Compound & Space group & Case & Method & Remark & Surface energy σ [J m⁻²] & measured \\
\hline
CoMn$_{2}$Br$_{6}$ & Pnnm, No. 58 & (010) surface & r²SCAN+rVV10 & - & 0.28 & - \\
Li$_{3}$In$_{3}$Sn$_{5}$ & P$\bar{4}$3m, No. 215 & (111) surface & r²SCAN & - & 0.52 & - \\
SrCdInBi$_{2}$ & R$\bar{3}$m, No. 166 & (10$\bar{1}$4) surface & r²SCAN & - & 0.40 & - \\
ThMnAl & Imma, No. 74 & (301) surface & r²SCAN & - & 1.50 & - \\
α-CaF$_{2}$ & - & (111) surface & r²SCAN & - & 0.49 & surface energy 0.45 J/m² (fluorite, single crystal, (111) face, cleavage) \\
La3ScO6 & R-3 & (0001) surface & r²SCAN & perhaps lowered by a distortion & 1.03 & - \\
ZrNb$_{2}$Fe$_{4}$Co & R3m, No. 160 & (12$\bar{3}$2) surface & r²SCAN & - & 2.51 & - \\
WFe$_{2}$ Laves phase & - & (10$\bar{1}$3) surface & r²SCAN & - & 2.91 & - \\
Fr$_{3}$KPt$_{2}$BiSb$_{3}$ & Pm, No. 6 & (301) surface & r²SCAN+rVV10 & perhaps lowered by a distortion & 0.36 & - \\
Mn$_{3}$Co & Cmcm, No. 63 & (221) surface & r²SCAN & - & 1.98 & - \\
AlSi$_{3}$C$_{3}$N & R3m, No. 160 & (11$\bar{2}$0) surface & r²SCAN & - & 2.92 & - \\
V$_{2}$SiO$_{4}$ & Imma, No. 74 & (130) surface & r²SCAN & may be polar & 1.55 & - \\